Task: estimate the DD-PBE0 on HSE06 geometries result for Fe on Si's site in alpha-quartz SiO2 [P3221] (charge +1, spin 3/2, about C2 symmetry, nucleus: O with 2 Si at 1.60 to 1.63 Å, 4.22 Å from the atom with the most spin, mean of 2 alike, the lower in isotropic coupling's size of 2 such).
Answer: Fermi contact hyperfine coupling a_iso of ¹⁷O -0.68 MHz, A_dip(¹⁷O) (A∥ = A_iso + 2A_dip) -0.41 MHz, oxygen-17 quadrupole coupling constant (QCC) -5.45 MHz and local spin population from Voronoi analysis 0.002 electrons

Task: estimate the PBEsol on HSE06 geometries result for Si on the Hf site in hafnon (hafnium silicate) (charge +1, spin 1/2, about C1 symmetry, nucleus: O with 1 Si at 1.63 Å and 2 Hf at 2.13 to 2.24 Å, 2.65 Å from the atom with the most spin) (remark: a lower, rearranged state exists).
Answer: Fermi contact hyperfine coupling a_iso of ¹⁷O -2.58 MHz, A_dip(¹⁷O) (A∥ = A_iso + 2A_dip) -6.67 MHz, oxygen-17 quadrupole coupling constant (QCC) -2.44 MHz and local spin population from Voronoi analysis 0.041 electrons

Q: What does PBEsol on HSE06 geometries give for substitutional Mg on the Zn site adjacent to Zn on the Ga site in IGZO (InGaZnO4) [P2/m] (Ga and Zn ordered in rows, charge 0, spin 1/2, about C1 symmetry, nucleus: O with 1 Mg at 2.00 Å and 3 In at 2.17 to 2.18 Å, 2.85 Å from the atom with the most spin)?
A: The Fermi contact hyperfine coupling a_iso of ¹⁷O is -0.63 MHz, the A_dip(¹⁷O) (A∥ = A_iso + 2A_dip) is -3.74 MHz, the oxygen-17 quadrupole coupling constant (QCC) is 1.88 MHz and the local spin population from Voronoi analysis is 0.022 electrons.

Task: estimate the HSE result for substitutional Cu on the Al site in corundum (alumina) (charge -1, spin 1/2, about C1 symmetry, nucleus: O with 4 Al at 1.84 to 2.01 Å, 4.18 Å from the atom with the most spin).
Answer: Fermi contact hyperfine coupling a_iso of ¹⁷O -2.37 MHz, A_dip(¹⁷O) (A∥ = A_iso + 2A_dip) -0.67 MHz, oxygen-17 quadrupole coupling constant (QCC) 2.33 MHz, quadrupolar asymmetry parameter η_Q 0.62, local spin population from Voronoi analysis 0.003 electrons and l = 1 component of the spin population in the atom's PAW sphere 0.003 electrons

Q: What does HSE give for the Fe interstitial in monoclinic hafnium oxide (charge -1, spin 1/2, about C1 symmetry, nucleus: O with 1 Fe at 2.02 Å and 3 Hf at 2.11 to 2.15 Å, 2.02 Å from the atom with the most spin)?
A: The Fermi contact hyperfine coupling a_iso of ¹⁷O is -14.7 MHz, the A_dip(¹⁷O) (A∥ = A_iso + 2A_dip) is -2.32 MHz, the oxygen-17 quadrupole coupling constant (QCC) is -1.57 MHz, the quadrupolar asymmetry parameter η_Q is 0.61, the local spin population from Voronoi analysis is 0.007 electrons and the N_s↑ − N_s↓ in the atom's PAW sphere is 0.002 electrons.

Task: estimate the DD-PBE0 on HSE06 geometries result for Fe on Ti's site in rutile TiO2 [P42/mnm] (charge -2, spin 2, about D2h symmetry, nucleus: O with 2 Ti at 1.88 Å and 1 Fe at 2.04 Å, 2.04 Å from the atom with the most spin, mean of 2 alike).
Answer: Fermi contact hyperfine coupling a_iso of ¹⁷O -10.7 MHz, A_dip(¹⁷O) (A∥ = A_iso + 2A_dip) -0.95 MHz, oxygen-17 quadrupole coupling constant (QCC) -1.70 MHz and local spin population from Voronoi analysis 0.042 electrons

Q: What does DD-PBE0 on HSE06 geometries give for Ti on Hf's site in HfZrO4 [Pc] (polar orthorhombic phase, Hf and Zr in alternate (001) planes, charge +2, spin 1, about C1 symmetry, nucleus: O with 1 Ti at 2.08 Å, 1 Hf at 2.14 Å, 1 O at 2.24 Å and 1 Zr at 2.34 Å, 2.59 Å from the atom with the most spin) (remark: a lower, rearranged state exists)?
A: The Fermi contact hyperfine coupling a_iso of ¹⁷O is -31.4 MHz, the A_dip(¹⁷O) (A∥ = A_iso + 2A_dip) is -37.9 MHz, the oxygen-17 quadrupole coupling constant (QCC) is -6.72 MHz and the local spin population from Voronoi analysis is 0.535 electrons.

Q: What does PBEsol on HSE06 geometries give for an O interstitial adjacent to an O interstitial in beta-gallium oxide [C2/m] (charge +1, spin 1/2, about C1 symmetry, nucleus: O with 1 O at 1.43 Å and 1 Ga at 1.86 Å, part of the defect, 2.53 Å from the atom with the most spin) (remark: this charge is never the stable one)?
A: The Fermi contact hyperfine coupling a_iso of ¹⁷O is -1.53 MHz, the A_dip(¹⁷O) (A∥ = A_iso + 2A_dip) is -8.39 MHz, the oxygen-17 quadrupole coupling constant (QCC) is -18.2 MHz and the local spin population from Voronoi analysis is 0.048 electrons.

Q: What does HSE give for substitutional Ti on the Zr site in monoclinic zirconia (charge +1, spin 1/2, about C1 symmetry, nucleus: O with 1 Ti at 1.86 Å and 2 Zr at 2.19 to 2.24 Å, 2.61 Å from the atom with the most spin) (remark: a lower, rearranged state exists)?
A: The Fermi contact hyperfine coupling a_iso of ¹⁷O is -13.7 MHz, the A_dip(¹⁷O) (A∥ = A_iso + 2A_dip) is -13.2 MHz, the oxygen-17 quadrupole coupling constant (QCC) is -1.94 MHz, the quadrupolar asymmetry parameter η_Q is 0.85, the local spin population from Voronoi analysis is 0.079 electrons and the N_s↑ − N_s↓ in the atom's PAW sphere is 0.002 electrons.

Q: What does DD-PBE0 on HSE06 geometries give for substitutional F on the O site in hexagonal germanium dioxide (charge 0, spin 1/2, about C1 symmetry, nucleus: O with 2 Ge at 1.73 to 1.74 Å, 4.14 Å from the atom with the most spin) (remark: this charge is never the stable one)?
A: The Fermi contact hyperfine coupling a_iso of ¹⁷O is -3.66 MHz, the A_dip(¹⁷O) (A∥ = A_iso + 2A_dip) is -1.05 MHz, the oxygen-17 quadrupole coupling constant (QCC) is -7.22 MHz and the local spin population from Voronoi analysis is 0.006 electrons.

Q: What does DD-PBE0 on HSE06 geometries give for an In vacancy adjacent to the H interstitial in bixbyite indium oxide (charge -1, spin 1/2, on the In site with 6 O at a mean 2.19 Å, about C1 symmetry, nucleus: O with 1 H at 2.05 Å and 3 In at 2.14 to 2.15 Å, 2.98 Å from the atom with the most spin) (remark: this charge is never the stable one)?
A: The Fermi contact hyperfine coupling a_iso of ¹⁷O is -4.41 MHz, the A_dip(¹⁷O) (A∥ = A_iso + 2A_dip) is -4.73 MHz, the oxygen-17 quadrupole coupling constant (QCC) is 2.72 MHz and the local spin population from Voronoi analysis is 0.025 electrons.

Q: What does DD-PBE0 on HSE06 geometries give for substitutional Zn on the Si site in sinoite (disilicon dinitride oxide) (charge -1, spin 1/2, about C1 symmetry, nucleus: O with 2 Si at 1.62 to 1.63 Å, 2.71 Å from the atom with the most spin)?
A: The Fermi contact hyperfine coupling a_iso of ¹⁷O is -5.05 MHz, the A_dip(¹⁷O) (A∥ = A_iso + 2A_dip) is -4.20 MHz, the oxygen-17 quadrupole coupling constant (QCC) is -5.45 MHz and the local spin population from Voronoi analysis is 0.021 electrons.

Task: estimate the r²SCAN on HSE06 geometries result for substitutional B on the Mg site in rock-salt magnesium oxide (charge 0, spin 1/2, about C3v symmetry, nucleus: O with 6 Mg at 2.09 to 2.12 Å, 2.99 Å from the atom with the most spin) (remark: in a test radical the isotropic part was over 25% off the all-electron value).
Answer: Fermi contact hyperfine coupling a_iso of ¹⁷O -8.77 MHz and A_dip(¹⁷O) (A∥ = A_iso + 2A_dip) -0.34 MHz